Calculated properties

C$_{12}$H$_{12}$CdCl$_{2}$N$_{2}$O$_{2}$ [P$\bar{1}$] by r2SCAN+rVV10 → C 2p orbital occupancy per atom 2.7, mean energy of the filled carbon 2p states measured from the valence band edge -4.97 eV, O 2p orbital occupancy per atom 4.4, mean energy of the filled oxygen 2p states measured from the valence band edge -4.63 eV, Cl 3p orbital occupancy per atom 5.7, mean energy of the filled chlorine 3p states measured from the valence band edge -1.40 eV
C11H8ClN5O7 [P-1] by r2SCAN+rVV10 → conduction-band density-of-states effective mass 5.8 m_e, CB effective density of states at 300 K 3.5e+20 cm^-3, energy offset of the second conduction band from the first 0.08 eV, effective mass of a hole (m*$_{h}$) 4.3 m_e, hole density-of-states effective mass 4.9 m_e, 300 K effective density of valence-band states N$_{V}$ 2.7e+20 cm^-3
Sr$_{2}$Pd$_{4}$Sn$_{3}$ [Cmce] by r²SCAN → Re ε$_{r}$ at 633 nm wavelength -8.2, imaginary relative permittivity (2nk) at 633 nm 11
AuCu3-type PuPb$_{3}$ by r²SCAN → Pu 6d orbital occupancy per atom 2.3, Pu 6d-band center vs. E$_{F}$ (occupied states) -3.39 eV, Pu 5f orbital occupancy per atom 5.6, Pu 5f-band center vs. E$_{F}$ (occupied states) -0.86 eV, Pb 6s orbital occupancy per atom 1.6, Pb 6s-band center vs. E$_{F}$ (occupied states) -8.46 eV